Computed values

compound & system & functional & remark & E − E$_{bulk}$(rutile, P42/mnm) [meV per cation] & parent-crystal energy referenced to the bulk P42/mnm rutile phase [meV per cation] \\
\hline
unsupported (112) thin film of I41/amd anatase TiO$_2$ with a thickness of 10 metal-atom layers & clean surface & LDA on r2SCAN+rVV10 geometries & not checked against measurements; these methods wrongly put other TiO2 phases below rutile & 162.5 & -35.8 \\